Computed values

According to r2SCAN+rVV10, the molybdenum nickel arsenide MoNi$_3$As$_3$ (No. 55) has a density ρ of 8.35 g cm⁻³, a decomposition energy ΔE$_d$ (compound minus competing phases) of 39 meV/atom, an E$_{coh}$ per atom of 4.56 eV/atom and a density of states at the Fermi level of 0.38 per eV per atom.
At the r²SCAN level, the lanthanum gallium oxide LaGa$_3$O$_6$ (No. 62) shows a density ρ of 6.50 g cm⁻³, a decomposition energy ΔE$_d$ (compound minus competing phases) of 64 meV/atom and an E$_{coh}$ per atom of 5.41 eV/atom.
According to r²SCAN, Sc2Fe3Si3 (C2/m) (no spin) has a density ρ of 5.10 g cm⁻³, an E$_{coh}$ per atom of 4.92 eV/atom and a density of states at the Fermi level of 0.634 per eV per atom.
According to r²SCAN, the chromium manganese germanide Cr$_2$MnGe (No. 129) has a density ρ of 6.76 g cm⁻³, a decomposition energy ΔE$_d$ (compound minus competing phases) of 29 meV/atom, an E$_{coh}$ per atom of 3.57 eV/atom and a density of states at the Fermi level of 0.36 per eV per atom.
According to r2SCAN+rVV10, Cu5InSe4 (P21) has a density ρ of 6.47 g cm⁻³, a decomposition energy ΔE$_d$ (compound minus competing phases) of 82 meV/atom, an E$_{coh}$ per atom of 3.63 eV/atom and a density of states at the Fermi level of 0.00 per eV per atom.
According to r2SCAN+U+rVV10, the cobalt hafnium tin oxide CoHfSnO$_6$ (No. 18) has a density ρ of 7.58 g cm⁻³ and a decomposition energy ΔE$_d$ (compound minus competing phases) of 89 meV/atom.
At the r²SCAN level, the yttrium gallium oxide YGaO$_2$ (No. 59) shows a density ρ of 4.46 g cm⁻³, a decomposition energy ΔE$_d$ (compound minus competing phases) of 170 meV/atom, an E$_{coh}$ per atom of 5.87 eV/atom and a density of states at the Fermi level of 0.09 per eV per atom.
According to r²SCAN, the yttrium platinum oxide Y$_2$PtO$_5$ (No. 15) has a density ρ of 6.35 g cm⁻³, a decomposition energy ΔE$_d$ (compound minus competing phases) of 165 meV/atom and an E$_{coh}$ per atom of 6.11 eV/atom.
According to r²SCAN, Fe$_6$InSn intermetallic (No. 187) has a density ρ of 8.37 g cm⁻³, a decomposition energy ΔE$_d$ (compound minus competing phases) of 74 meV/atom, an E$_{coh}$ per atom of 4.13 eV/atom and a density of states at the Fermi level of 0.42 per eV per atom.
According to r2SCAN+rVV10, the copper silver phosphide CuAg$_2$P (No. 65) has a density ρ of 7.58 g cm⁻³, a decomposition energy ΔE$_d$ (compound minus competing phases) of 76 meV/atom, an E$_{coh}$ per atom of 3.50 eV/atom and a density of states at the Fermi level of 0.36 per eV per atom.
According to r2SCAN+rVV10, ScAl$_4$Bi$_4$ intermetallic (No. 14) has a density ρ of 7.11 g cm⁻³, a decomposition energy ΔE$_d$ (compound minus competing phases) of 43 meV/atom, an E$_{coh}$ per atom of 3.44 eV/atom and a density of states at the Fermi level of 0.24 per eV per atom.
According to r2SCAN+rVV10, the calcium bismuth oxide Ca$_3$Bi$_2$O (No. 63) has a density ρ of 5.83 g cm⁻³, a decomposition energy ΔE$_d$ (compound minus competing phases) of 38 meV/atom, an E$_{coh}$ per atom of 4.12 eV/atom and a density of states at the Fermi level of 0.13 per eV per atom.
At the r²SCAN level, the niobium boride Nb$_4$B (No. 63) shows a density ρ of 8.05 g cm⁻³, a decomposition energy ΔE$_d$ (compound minus competing phases) of 152 meV/atom, an E$_{coh}$ per atom of 6.59 eV/atom and a density of states at the Fermi level of 0.83 per eV per atom.
At the r²SCAN level, ζ-Nb$_2$O$_5$ shows a density ρ of 5.22 g cm⁻³ and an E$_{coh}$ per atom of 6.76 eV/atom. In experiments on it, the density is 5.29 g/cm³ (B, X-ray). In experiments on Nb2O5 (phase not stated), the cohesive energy is 6.79 eV per atom.
According to r²SCAN, BaCu$_3$Ga$_5$ intermetallic (No. 11) has a density ρ of 7.09 g cm⁻³ and a decomposition energy ΔE$_d$ (compound minus competing phases) of 25 meV/atom.
At the r2SCAN+rVV10 level, ordered In$_{0.5}$Ga$_{0.5}$Sb (No. 12) shows a density ρ of 5.54 g cm⁻³, a decomposition energy ΔE$_d$ (compound minus competing phases) of 175 meV/atom, an E$_{coh}$ per atom of 2.85 eV/atom and a density of states at the Fermi level of 0.03 per eV per atom.
At the r2SCAN+rVV10 level, AlMoO$_3$(PO$_4$) (No. 198) shows a density ρ of 3.26 g cm⁻³, a decomposition energy ΔE$_d$ (compound minus competing phases) of 41 meV/atom and an E$_{coh}$ per atom of 5.85 eV/atom.
According to r2SCAN+U, NaCuMnGeO$_4$ (No. 13) has a density ρ of 5.16 g cm⁻³ and a decomposition energy ΔE$_d$ (compound minus competing phases) of 54 meV/atom.
According to r2SCAN+rVV10, the silver aluminum sulfide Ag$_5$AlS$_4$ (No. 9) has a density ρ of 5.88 g cm⁻³, a decomposition energy ΔE$_d$ (compound minus competing phases) of 52 meV/atom and an E$_{coh}$ per atom of 3.57 eV/atom.
According to r²SCAN, the niobium germanide Nb$_7$Ge (No. 63) has a density ρ of 8.38 g cm⁻³, a decomposition energy ΔE$_d$ (compound minus competing phases) of 63 meV/atom, an E$_{coh}$ per atom of 6.24 eV/atom and a density of states at the Fermi level of 0.85 per eV per atom.
According to r2SCAN+rVV10, WFeBi$_2$ intermetallic (No. 164) has a density ρ of 12.11 g cm⁻³, a decomposition energy ΔE$_d$ (compound minus competing phases) of 775 meV/atom, an E$_{coh}$ per atom of 3.83 eV/atom and a density of states at the Fermi level of 0.62 per eV per atom.
According to r2SCAN+rVV10, GeTeS (No. 14) has a density ρ of 4.36 g cm⁻³, a decomposition energy ΔE$_d$ (compound minus competing phases) of 12 meV/atom and an E$_{coh}$ per atom of 3.42 eV/atom. In experiments on GeTeS (β), the density is 4.7 g/cm³ (after shock compression).
According to r2SCAN+U, the strontium cobalt oxide Sr$_3$Co$_2$O$_6$ (No. 68) has a density ρ of 5.25 g cm⁻³ and a decomposition energy ΔE$_d$ (compound minus competing phases) of -6 meV/atom.
According to HSE, the radium actinium germanide RaAcGe$_3$ (No. 122) has a density ρ of 7.09 g cm⁻³ and a decomposition energy ΔE$_d$ (compound minus competing phases) of 51 meV/atom.
At the r²SCAN level, CaBe5P4 (R3m) shows a density ρ of 2.36 g cm⁻³, a decomposition energy ΔE$_d$ (compound minus competing phases) of 66 meV/atom and an E$_{coh}$ per atom of 3.99 eV/atom.
At the r²SCAN level, the calcium lead iridium oxide CaPb$_2$IrO$_6$ (No. 14) shows a density ρ of 8.84 g cm⁻³, an E$_{coh}$ per atom of 4.71 eV/atom and a density of states at the Fermi level of 0.037 per eV per atom.
At the r²SCAN level, the barium copper selenide Ba$_2$Cu$_2$Se$_3$ (No. 8) shows a density ρ of 5.05 g cm⁻³ and an E$_{coh}$ per atom of 4.14 eV/atom.
According to r2SCAN+rVV10, the vanadium silver arsenide VAg$_2$As$_2$ (No. 12) has a density ρ of 8.06 g cm⁻³, a decomposition energy ΔE$_d$ (compound minus competing phases) of 227 meV/atom, an E$_{coh}$ per atom of 3.53 eV/atom and a density of states at the Fermi level of 0.36 per eV per atom.
At the r2SCAN+rVV10 level, GeRu2O7 (Fmmm) shows a density ρ of 4.94 g cm⁻³, a decomposition energy ΔE$_d$ (compound minus competing phases) of 130 meV/atom and an E$_{coh}$ per atom of 4.93 eV/atom.
According to r²SCAN, the lithium osmium oxide LiOsO$_4$ (No. 119) has a density ρ of 2.89 g cm⁻³, a decomposition energy ΔE$_d$ (compound minus competing phases) of 79 meV/atom and an E$_{coh}$ per atom of 4.81 eV/atom.
At the r2SCAN+rVV10 level, AuCAs (No. 2) shows a density ρ of 9.68 g cm⁻³, a decomposition energy ΔE$_d$ (compound minus competing phases) of 90 meV/atom, an E$_{coh}$ per atom of 4.78 eV/atom and a density of states at the Fermi level of 0.18 per eV per atom.
According to r²SCAN, SrTi3Ag5 (Pmma) has a density ρ of 7.04 g cm⁻³, a decomposition energy ΔE$_d$ (compound minus competing phases) of 30 meV/atom, an E$_{coh}$ per atom of 3.46 eV/atom and a density of states at the Fermi level of 0.38 per eV per atom.